Calculated properties

formula & case & theory & remark & result \\
\hline
c-indium sesquioxide & C–W complex (C(O)–W(In)), net charge +1, at the In lattice position having 6 O atoms 2.13 to 2.23 Å away & r²SCAN & such values missed their lab check & O 1s XPS binding energy shift from the pristine host (initial-state approximation, one atom 3.6 Å away from the defect center) 0.27 eV; average change in oxygen 1s binding energy from its perfect-crystal value for 3 atoms 3.7 Å from the defect center (initial-state approximation) 0.24 eV; O 1s XPS binding energy shift from the pristine host (initial-state approximation, one atom 3.8 Å away from the defect center) 0.08 eV; O 1s XPS binding energy shift from the pristine host (initial-state approximation, one atom 4.8 Å away from the defect center) 0.48 eV \\
(101)-oriented alpha-cristobalite SiO2 with a silanol number of 4.9 OH/nm2 (all single silanols) & reaction Ga-O-H* + GaMe3 → Ga-O-GaMe2* + CH4 (next cycle's ligand exchange; following O-H* + GaMe3 → O-GaMe2* + CH4 and then O-GaMe2* + H2O → O-GaMe(OH)* + CH4 and then O-GaMe(OH)* + H2O → O-Ga(OH)2* + CH4; the grafted Ga is bonded to one O and one OH of the surface), A_cell = 1.63 nm² & transition-state theory on RPBE//r2SCAN+rVV10 & r2SCAN+rVV10 missed its lab check on barriers; a higher saddle may lie on the way; a lower path may exist; the starting surface has a lower form & decadic logarithm of the rate of passage over the barrier (s⁻¹ per empty site) starting from gas at 1 Torr and 100 °C -9.9; decadic logarithm of the rate of passage over the barrier (s⁻¹ per empty site) starting from gas at 1 Torr and 200 °C -7.6; decadic logarithm of the rate of passage over the barrier (s⁻¹ per empty site) starting from gas at 1 Torr and 300 °C -6.1; decadic logarithm of the rate of passage over the barrier (s⁻¹ per empty site) starting from gas at 1 Torr and 400 °C -5.0 \\